## monoclinic Cs5F4Cl (space group C2/m, No. 12)
DFT (LDA) results
remark: doubtful: it includes the strain energy of another functional's geometry
formation energy: -2.64 eV per atom

## monoclinic SrPt2SnAs (space group P21/m, No. 11)
DFT-PBEsol results
formation energy: -0.79 eV per atom

## rhombohedral Sc2Pd3Sn2 (space group R3m, No. 160)
PET-OMat-S (machine-learned potential) results
formation energy: -0.85 eV per atom

## Ti2Fe3Sb2 (space group R3m)
r2SCAN+rVV10 results
remark: doubtful: it includes the strain energy of another functional's geometry
formation energy: -0.25 eV per atom

## Cs2MgZnAg2S4 (space group C222)
WC results
formation energy: -1.00 eV per atom

## Sc2RhZn (space group Fm-3m)
rMS-RPBEl results
remark: doubtful: it includes the strain energy of another functional's geometry
formation energy: -0.67 eV per atom

## hexagonal LiTaO2 (space group P63/mmc, No. 194)
DFT-r2SCAN results
formation energy: -2.62 eV per atom

## monoclinic MnNi4Si5Ge (space group Cm, No. 8)
DFT-PBEsol results
formation energy: -0.25 eV per atom

## triclinic TaGaOBr3Cl (space group P1, No. 1)
rev-vdW-DF2 results
formation energy: -1.51 eV per atom

## hexagonal MgRuAs (space group P-62m, No. 189)
rMS-RPBEl results
remark: doubtful: it includes the strain energy of another functional's geometry
formation energy: -0.39 eV per atom

## monoclinic Y3Sc7 (space group C2/m, No. 12)
PET-MAD-S 1.6 (machine-learned potential) results
formation energy: 0.09 eV per atom

## monoclinic Zn6TeSe5 (space group C2, No. 5)
DFT-PBEsol results
formation energy: -0.47 eV per atom

## Rb2InBr5 (space group P4/mmm)
DFT-r2SCAN results
formation energy: -1.63 eV per atom

## tetragonal Y2IrSi2 (space group P4/mbm, No. 127)
DFT-HSE06 results
remark: doubtful: it includes the strain energy of another functional's geometry
formation energy: -1.08 eV per atom

## tetragonal LaSb (space group P4/mmm, No. 123)
optB86b-vdW results
formation energy: -1.10 eV per atom
expt.: LaSb (NaCl type, Fm-3m): formation enthalpy -70.8 kcal/mol

## SrAg2Zn (space group R-3m)
DFT-PBEsol results
formation energy: -0.21 eV per atom

## monoclinic Mn3Zn2Ga2 (space group C2/m, No. 12)
DFT-PBEsol results
formation energy: 0.03 eV per atom

## tetragonal NbF4 (space group I4/mmm, No. 139), nanosheet, 1 monolayer
rVV10 results
formation energy: -2.97 eV per atom

## monoclinic MnPdTe4 (space group C2/m, No. 12)
DFT-PBEsol results
formation energy: -0.26 eV per atom

## rhombohedral Sc4Pt2Ag (space group R-3m, No. 166)
SevenNet-0 (machine-learned potential) results
formation energy: -0.90 eV per atom

## trigonal Ni2Zn2Ge (space group P-3m1, No. 164)
rev-vdW-DF2 results
remark: doubtful: it includes the strain energy of another functional's geometry
formation energy: -0.23 eV per atom

## tetragonal Hf4NbVGe4 (space group P4/m, No. 83)
DFT-r2SCAN results
formation energy: -0.69 eV per atom

## monoclinic Ta5S8 (space group C2/m, No. 12)
rev-vdW-DF2 results
formation energy: -1.21 eV per atom

## Sr5Ga2 (space group C2/c)
DFT (LDA) results
remark: doubtful: it includes the strain energy of another functional's geometry
formation energy: -0.27 eV per atom

## orthorhombic BaGaAlSeS3 (space group Aem2, No. 39)
r2SCAN+D3(BJ) results
remark: doubtful: it includes the strain energy of another functional's geometry
formation energy: -1.56 eV per atom

## Au5Cu (space group Cmmm)
DFT-HSE06 results
remark: doubtful: it includes the strain energy of another functional's geometry
formation energy: -0.03 eV per atom

## In10N2As3PSb4 (space group Pm)
DFT-PBEsol results
formation energy: 0.08 eV per atom

## monoclinic Au8Ga2Sb (space group C2/m, No. 12)
BEEF-vdW results
remark: doubtful: it includes the strain energy of another functional's geometry
formation energy: 0.02 eV per atom

## Zr4Ta2Si4C (space group C2/m)
SCAN results
remark: doubtful: it includes the strain energy of another functional's geometry
formation energy: -0.45 eV per atom

## tetragonal Cs3Ag2Cl3Br2 (space group I4/mmm, No. 139)
DFT-HSE06 results
formation energy: -1.46 eV per atom

## tetragonal MgTi2Mo (space group P4/mmm, No. 123)
PET-OMAD-S (machine-learned potential) results
formation energy: -0.02 eV per atom

## BaSrCu2O4 (space group P-1)
MS-PBEl results
remark: doubtful: it includes the strain energy of another functional's geometry
formation energy: -1.63 eV per atom